DFT results

1. tetragonal Al5Co (P4/mmm): DFT-HSE06 density of states within about 0.2 eV of the Fermi level 0.269 states/eV per atom